First-principles data

compound, symmetry, system, functional, result
S₃SeZn₄, #156, uniaxial [0001] strain of +2%, LDA, orientationally averaged effective hole mass (harmonic average) 0.352 mₑ; total energy per atom referenced to zero strain 2.615 meV/atom; σ_uniaxial (tensile > 0) 2.504 GPa
ScZn2Se3F, P-6m2, -, PBEsol, calculated electronic band gap 0.93 eV